Calculated properties

| Compound | Space group | Method | Result |
|---|---|---|---|
| Y₂ScPd₉ | P4/mmm, tetragonal | DFT (r2SCAN) | ħω_p 4.33 eV; rms electron group velocity at EF 5.31 ×10⁵ m/s; product of electrical resistivity ρ and carrier mean free path λ 16.2 ×10⁻¹⁶ Ω m²; smallest intraband plasma frequency 4.04 eV; largest principal value of ωp 4.47 eV; ρλ along the most favorable axis 15.5 ×10⁻¹⁶ Ω m² |
| RbBaCl₃ | R3c, rhombohedral | r2SCAN+rVV10 | rubidium electric field gradient (Vzz) 2.19 ×10²¹ V/m²; EFG asymmetry parameter η at the Rb site 0.00; Rb NQCC (absolute value) 7.06 MHz; frequency of the uppermost Rb NQR line 3.53 MHz; barium electric field gradient (Vzz) 3.27 ×10²¹ V/m²; EFG asymmetry parameter η at the Ba site 0.00 |